Simulation summary

bare Ru(0001), surface Ru atom (bonded to 9 Ru, and to Ta of the adsorbate; level with the adsorbate-free surface's top heavy atom) beside intact adsorbed Ta(NMe2)5, coverage 0.99 per nm² by r2SCAN+rVV10 (remark: at best metastable, as a reacted form is lower) -> shortest Ru–Ru bond length 2.58 angstrom, maximum Ru–Ru bond length 2.77 angstrom, r(Ru_surf–Ta_ads) 2.73 angstrom